DFT results

compound & case & functional & remark & transition-state Mo–N bond length for the bond being broken [angstrom] & transition-state imaginary-mode wavenumber with immobile slab atoms, sign dropped [cm-1] & Q$_{ads}$^TS (Bader, net) [e] & change in forward activation energy on including zero-point energy [eV] \\
\hline
dissociation of Mo(NH$_{3}$)(PF$_{3}$)$_{4}$* into Mo(PF$_{3}$)$_{4}$* and NH$_{3}$* on Mo/N-terminated β-Mo$_{2}$N(001) & - & rev-vdW-DF2 & further bonds break past the saddle & 2.62 & 195 & -0.94 & -0.06 \\
reaction Mo((CH3)3CN)(N(CH3)2)2* → Mo((CH3)3CN)(N(CH3)2)* + N(CH3)2* on Si-terminated Mo5Si3(110) & - & rev-vdW-DF2 & the barrier may be too low, as DFT didn't follow the whole path & 2.92 & 40 & -0.94 & -0.02 \\
reaction Mo((CH3)3CN)2(N(CH3)2)2* → Mo((CH3)3CN)2(N(CH3)2)* + N(CH3)2* on Si-terminated tetragonal MoSi2(112) precovered with 2.4 N(CH3)2 per nm² & A = 1.65 nm² & rev-vdW-DF2 & the surface itself rearranges; the layer rearranges into a higher form than its reference, and a lower one may exist & 2.59 & 121 & -1.29 & -0.01 \\